{"formula": "monoclinic Sc8CoAg2", "sg": "C2/m", "xc": "r2SCAN", "mean Bader basin volume (Sc) [Å³]": 14.7, "mean Bader basin volume (Co) [Å³]": 38.9, "mean Bader basin volume (Ag) [Å³]": 38.6}
{"formula": "orthorhombic Y2ZrCu4Si4", "sg": "Immm", "xc": "r2SCAN", "field gradient Vzz (Cu) [×10²¹ V/m²]": -2.48, "field gradient's asymmetry (Cu)": 0.15, "quadrupole coupling size (Cu) [MHz]": 13.2, "highest NQR line (Cu) [MHz]": 6.61}